Calculated properties

In the lab, bulk ZrSiO4 (phase not stated) shows a band gap of 6.5 eV (approximate). Within DFT (PBEsol), a zirconium silicate(100) slab (#119) (7.4 Å thick) is found to have a calculated band-gap energy of 3.20 eV.
Within MS2, a B₄N₃P(010) slab (#8) (5.4 Å thick) is found to have a conduction band minimum below the vacuum level of 2.83 eV.
an IGZO(112̄0) slab (#160) (4.9 Å thick) was studied in DFT (PBEsol), where its conduction band minimum below the vacuum level equals 4.64 eV.
Within DFT (LDA), an orthorhombic silver sulphate(001) slab (#70) (12.3 Å thick) is found to have a conduction band minimum below the vacuum level of 5.19 eV.